DFT results

monoclinic Al3 As6 Ga2 In3 P2 in Cm by r2SCAN0 (remark: doubtful: it includes the strain energy of another functional's geometry) => mixing energy relative to In3GaPAs3 and Al3GaPAs3 in the P3m1 structure 0.678 meV atom⁻¹
monoclinic Al1 As3 Ga1 In2 P1 in Cm by DFT (PBEsol) => mixing energy relative to In3GaPAs3 and Al3GaPAs3 in the P3m1 structure 4.186 meV atom⁻¹